| formula | case | method | remark | free energy of activation ΔG_act (80 °C, max. rise from reactants or any prior minimum) [kJ mol⁻¹] | log10 of the reaction rate per bond in 1/s from the Eyring equation at 80 °C with 1 M etchant |
|---|---|---|---|---|---|
| aqueous Ge-Si scission with HF₂⁻ as the etching species (Ge(SiH₃)₂(OH)-SiH₃ cluster for SiGe) | 3 further explicit waters, etchant at 1 mol/L, direct path with no adduct | ωB97M-V/SMD//B3LYP-D4 | this method missed its lab check; the change with temperature is unreliable; a structure keeps a stray imaginary mode; ωB97M-V's barriers for Ge and SiGe are far above those from measured etch rates | 157.7 | -10.5 |